Within HSE06@PBE, a (10-10)-oriented surface of layered hexagonal AlN (P6₃/mmc) (8.6 Å thick layer) is found to have an electron affinity of 2.71 eV. When AlN (phase not stated) is measured, the electron affinity is 1.9 eV (clean surface, approximate). Neutral S on the W site (S_{W}) (next to 5 S and 1 Se) in a sheet of W₂MoS₅Se (supercell of 27 atoms) was studied in HSE06@PBE (remark: doubtful), where its electron affinity equals 4.69 eV. A (010)-oriented surface of BaSnS₂ (P2₁/c) (18.1 Å thick layer) was studied in PBEsol, where its electron affinity equals 2.05 eV. Within PBE, the (100) surface of BaLiTeF (P4/nmm) (6.7 Å film) is found to have an electron affinity of 2.20 eV. The (110) surface of half-Heusler LiCdAs (F-43m) (8.9 Å film) was studied in PBE, where its electron affinity equals 3.69 eV. A (110)-oriented surface of BeZnO₂ (I-42d) (7.6 Å thick layer) was studied in PBE, where its electron affinity equals 3.59 eV. Within HSE06@PBE, a (100)-oriented surface of HfZrO₄ (I-4m2) (6.0 Å thick layer) is found to have an electron affinity of 2.09 eV. A (10-10)-oriented surface of wurtzite CuCl (13.2 Å thick layer) was studied in r²SCAN (remark: doubtful: the cells may differ in a second way, such as a distortion that only some of them made, so their differences needn't come from the stated change), where its electron affinity equals 4.00 eV. Within r²SCAN, a (110)-oriented surface of zircon (ZrSiO₄) (4.7 Å thick layer) is found to have an electron affinity of 3.73 eV. Within PBEsol, a (010)-oriented surface of Ta₂O₅ (Cmmm) (6.5 Å thick layer) is found to have an electron affinity of 3.73 eV. Measurements on Ta2O5 (phase not stated) find an electron affinity of 3.3 eV. A (100)-oriented surface of InGaS₂ (Pmn2₁) (5.7 Å thick layer) was studied in PBE, where its electron affinity equals 4.76 eV. Within PBEsol, a (11-20)-oriented surface of HgZnTe₂ (P3m1) (4.5 Å thick layer) is found to have an electron affinity of 3.50 eV. Within HSE06, a (010)-oriented surface of Al₅PAs₃Sb (Imm2) (6.1 Å thick layer) is found to have an electron affinity of 4.91 eV. Within r2SCAN+D3(BJ), a (11-20)-oriented surface of InAlPSb (P3m1) (4.3 Å thick layer) is found to have an electron affinity of 3.72 eV. Within r2SCAN+D3(BJ), a sheet of WMoS2Se2 (Pm) (2 layers) is found to have an electron affinity of 4.08 eV. The (001) surface of MgO (Fm-3m) (8.4 Å film) was studied in SCAN, where its electron affinity equals 1.33 eV. Experimentally, MgO (Fm-3m) has an electron affinity of 1 eV. The (001) surface of α-cristobalite GeO2 (P41212) (7.3 Å film) was studied in PW91, where its electron affinity equals 6.20 eV. Within PBE, the (100) surface of tetragonal LaVO4 (I41/amd) (3.8 Å film) is found to have an electron affinity of 3.37 eV. A (001)-oriented surface of MgC₂ (I4/mmm) (14.1 Å thick layer) was studied in PBE, where its electron affinity equals 4.53 eV. A (11-20)-oriented surface of MgZn₂O₃ (P3m1) (8.2 Å thick layer) was studied in HSEsol, where its electron affinity equals 3.53 eV. Within PBEsol, the (11-20) surface of LiBiO3 (R-3c) (8.2 Å film) is found to have an electron affinity of 7.34 eV. A (010)-oriented surface of Al₄PAs₃ (Cm) (8.0 Å thick layer) was studied in HSE06@PBE, where its electron affinity equals 3.96 eV. A slab model of the (10-10) surface of BN (film thickness ~9 Å) was studied in BLYP, where its electron affinity equals 2.22 eV. Within PBE, an isolated sheet of MnBiSbTe₄ is found to have an electron affinity of 3.79 eV. Within HSE06@PBE, an isolated sheet of Ga₂TeSe (P-3m1) (2 ML) is found to have an electron affinity of 3.64 eV. A (11-20)-oriented surface of SrBi₂O₆ (P-31m) (11.1 Å thick layer) was studied in LDA, where its electron affinity equals 6.28 eV. An isolated sheet of CdZnCl₄ (C2/m) (1-layer) was studied in PBE+D3(BJ), where its electron affinity equals 3.70 eV. A (111)-oriented surface of Si (slab thickness 9.4 Å, H-passivated) was studied in PBE, where its electron affinity equals 3.69 eV. The (11-20) surface of GaAlN2 (P3m1) (4.8 Å film) was studied in HSE06@PBE, where its electron affinity equals 3.61 eV. An isolated sheet of PbSnO₂ (P4mm) (2 ML) was studied in r²SCAN (remark: doubtful), where its electron affinity equals 1.52 eV. Within PBE, a (11-20)-oriented surface of GaAlNP (P3m1) (7.1 Å thick layer) is found to have an electron affinity of 4.33 eV. A (001)-oriented surface of rutile TiO₂ (7.4 Å thick layer) was studied in PW91, where its electron affinity equals 4.27 eV. In the lab, TiO2 (rutile, P42/mnm) shows an electron affinity of 4 eV.